We ran r2SCAN+rVV10 on monoclinic InGa2Te2Se (space group #8) (-1.5% (001) biaxial strain) and found that its computed bandgap energy is 1.29 eV.